Computed values

crystal; symmetry; case; method; result
MgBe2Cl6; C2; -; r2SCAN+rVV10; decomposition energy (negative if stable) 65 meV atom⁻¹
LaNiSb; P63/mmc; compare: mixture; PBEsol against the same mixture; PBEsol energy relative to the mixture of competing phases -46 meV atom⁻¹
CsICl; I4/mmm; -; r2SCAN+rVV10; "lowest Γ-point optical vibrational wavenumber 21 cm^-1; highest zone-centre vibrational frequency including the LO shift 193 cm^-1"
MgZnGa; P4/nmm; wavelength: 633, thickness: 10; PBEsol, from the optical spectrum; ω_p,intra 6.60 eV
NiCd4; Im-3m; -; DFT-r2SCAN; "decomposition energy (negative if stable) 17 meV atom⁻¹; D(E_F) 0.31 per eV per atom"
K3Au3P2; R-3m; temperature: 600, doping: 19; DFT-PBEsol; "electron conductivity effective mass at 600 K and a carrier concentration of 10¹⁹ cm⁻³ 0.37 m_0; complexity factor at 600 K under 10¹⁹ cm⁻³ electron doping 6.8; maximum n-type power factor along the best axis at 600 K (τ = 10 fs) 63.9 μW/(cm K²); conductivity effective mass m*_c for 10¹⁹ cm⁻³ p-type doping at 600 K 0.87 m_0; p-type complexity factor N_v*K* at 600 K and p = 10¹⁹ cm⁻³ 5.6; maximum p-type power factor along the best axis at 600 K (τ = 10 fs) 55.0 μW/(cm K²)"
LiBiOBr2; P4/nmm; -; rev-vdW-DF2; "volumetric mass density 5.90 g cm⁻³; decomposition energy (negative if stable) 50 meV atom⁻¹"
Na7HgCd; F222; -; DFT-r2SCAN; average volume per atom 32.5 Å³/atom
CsYTe2; P63/mmc; -; perturbation theory for the dielectric response (r2SCAN); optical dielectric constant entering the Fröhlich polaron model 5.85
PbAu2(CN)4; I4/mmm; -; r2SCAN, of the electrons alone; "n_max − n_min 0.054; refractive index 2.332"
Pb3MgNb2O9; Cmmm; -; an optimally tuned hybrid (PBE-based, with a spin-orbit correction); calculated lowest direct band gap minus fundamental band gap from the optimally tuned hybrid 0.14 eV
Sr2Pd2Ag; Immm; -; isotropic Eliashberg theory in PBEsol; superconducting T_c within the isotropic approximation to Eliashberg theory 0.0 K
TaO2(CNO); P4mm; -; r2SCAN+rVV10; average volume per atom 16.5 Å³/atom
La2Al3Ge4; Cmce; -; a learned potential, at 300 K with vibrations, on a structure that the potential relaxed and DFT didn't; volume at 300 K from a machine-learned potential including vibrational effects 20.82 Å³/atom
CsNaI2F4; C2/c; -; r2SCAN+rVV10; net spin moment 0.00 μB per atom
CaNiGeH; P4/nmm; -; DFT-PBEsol; "electrical resistivity anisotropy ratio (max/min) 5.35; phonon-limited resistivity along the most conductive direction at 300 K 16.46 μΩ cm; electrical resistivity of a square nanowire 8 nm wide at 300 K 25.2 μΩ cm"